Computed values

amorphous HfSiO4, one Kr atom, at one cell's lowest site, centred 2.97 Å from the nearest atom of the undisturbed glass, closest contact Kr to O 3.08 Å, at rest / r2SCAN+rVV10 (remark: a learned potential made the glass) / atoms-in-molecules (AIM) charge on krypton: 0.01 e / Δr_max of the host atoms: 0.12 Å / strain energy stored in the glass: 0.04 eV
amorphous phase of SiO₂, one Kr atom, lowest-energy interstitial site of one cell, centre 3.54 Å from the nearest pristine host atom, shortest contact with the host Kr···O 3.55 Å, static configuration / r2SCAN+rVV10 (remark: a learned potential made the glass) / atoms-in-molecules (AIM) charge on krypton: 0.01 e / Δr_max of the host atoms: 0.01 Å / strain energy stored in the glass: 0.00 eV
hydrogenated silicon nitride glass (SiN:H, H atomic fraction 20%) represented by Si₄₄N₆₂H₂₆, one Kr atom, bottleneck in one amorphous cell, ringed by 6 Si and 6 N atoms, centred 0.92 Å from the closest atom of the unperturbed matrix, shortest contact d(Kr–H) = 2.26 Å, at the TS / r2SCAN+rVV10 (remark: the glass is a bond-switching model) / atoms-in-molecules (AIM) charge on krypton: -0.02 e / Δr_max of the host atoms: 1.50 Å / strain energy stored in the glass: 2.46 eV
fluorosilicate glass (SiOF) with 7% F (modelled as Si36F8O68), one Kr atom, at one cell's bottleneck, centred 2.34 Å from the nearest atom of the undisturbed glass, closest contact Kr to F 2.87 Å, at the transition state / r2SCAN+rVV10 (remark: the glass is a bond-switching model) / atoms-in-molecules (AIM) charge on krypton: 0.02 e / Δr_max of the host atoms: 0.72 Å / strain energy stored in the glass: 0.34 eV
borophosphosilicate glass (Si₂₈B₆P₄O₇₅, B:P:Si = 3:2:14), one Kr atom, at one cell's bottleneck, in a ring of 7 Si, 1 B and 8 O atoms, centred 1.66 Å from the nearest atom of the undisturbed glass, closest contact Kr to B 2.58 Å, at the transition state / r2SCAN+rVV10 (remark: the glass is a bond-switching model) / atoms-in-molecules (AIM) charge on krypton: 0.03 e / Δr_max of the host atoms: 1.19 Å / strain energy stored in the glass: 1.51 eV
amorphous SiO₂ with one OH group per six Si atoms (Si₃₆O₇₅H₆ model), one Kr atom, saddle-point configuration at one amorphous cell's bottleneck, nearest atom 0.87 Å from the bottleneck center in the gas-free matrix, minimum penetrant–matrix distance Kr–H 2.74 Å / r2SCAN+rVV10 (remark: the glass is a bond-switching model) / atoms-in-molecules (AIM) charge on krypton: 0.02 e / Δr_max of the host atoms: 3.18 Å / strain energy stored in the glass: 0.87 eV
amorphous phase of Si₃N₄, one Kr atom, saddle-point configuration in one cell's bottleneck window, ringed by 5 Si and 5 N, centered 1.68 Å from the nearest glass atom before guest insertion, minimum Kr–Si separation 2.39 Å / r2SCAN+rVV10 (remark: a learned potential made the glass; bonds of the glass change; a lower path may be missing) / atoms-in-molecules (AIM) charge on krypton: -0.07 e / Δr_max of the host atoms: 1.37 Å / strain energy stored in the glass: 3.77 eV / host distortion energy retained after the gas is removed: 2.03 eV
amorphous SiOCN (hydrogen content 11 at.%, cell composition Si₄₀O₄₀N₁₈C₁₀H₁₄), one Kr atom, lowest-energy interstitial site of one cell, centre 2.87 Å from the nearest pristine host atom, shortest contact with the host Kr···H 2.88 Å, static configuration / r2SCAN+rVV10 (remark: the glass is a bond-switching model) / atoms-in-molecules (AIM) charge on krypton: 0.01 e / Δr_max of the host atoms: 0.02 Å / strain energy stored in the glass: 0.00 eV
amorphous C₉₆H₅₄ (a-C:H, [H] = 36 at.%), one Kr atom, transition state at the bottleneck of one cell, ring of 24 C atoms, centered 1.75 Å from the nearest atom of the unperturbed glass, shortest contact Kr–H 2.17 Å / r2SCAN+rVV10 (remark: the glass is a bond-switching model) / atoms-in-molecules (AIM) charge on krypton: 0.00 e / Δr_max of the host atoms: 0.79 Å / strain energy stored in the glass: 0.89 eV
a-SiCN:H (39 at.% H, Si₃₆N₂₂C₂₈H₅₄), one Kr atom, at the saddle point in the ring of 13 Si, 10 C and 3 N atoms forming one cell's bottleneck, centered 1.66 Å from the closest atom of the undeformed glass, with a closest contact of 2.51 Å between Kr and H / r2SCAN+rVV10 (remark: the glass is a bond-switching model) / atoms-in-molecules (AIM) charge on krypton: 0.00 e / Δr_max of the host atoms: 2.79 Å / strain energy stored in the glass: 0.53 eV
amorphous phase of AlN, one Kr atom, saddle-point configuration at one amorphous cell's bottleneck, nearest atom 0.98 Å from the bottleneck center in the gas-free matrix, minimum penetrant–matrix distance Kr–Al 2.46 Å / r2SCAN+rVV10 (remark: a learned potential made the glass; bonds of the glass change; a lower path may be missing) / atoms-in-molecules (AIM) charge on krypton: -0.16 e / Δr_max of the host atoms: 2.03 Å / strain energy stored in the glass: 6.39 eV
hydrogenated amorphous silicon carbonitride (SiCN:H) with 21% H (modelled as Si46N32C26H28), one Kr atom, at one cell's bottleneck, in a ring of 8 Si, 4 C and 4 N atoms, centred 1.57 Å from the nearest atom of the undisturbed glass, closest contact Kr to H 2.20 Å, at the transition state / r2SCAN+rVV10 (remark: the glass is a bond-switching model) / atoms-in-molecules (AIM) charge on krypton: 0.00 e / Δr_max of the host atoms: 0.63 Å / strain energy stored in the glass: 1.13 eV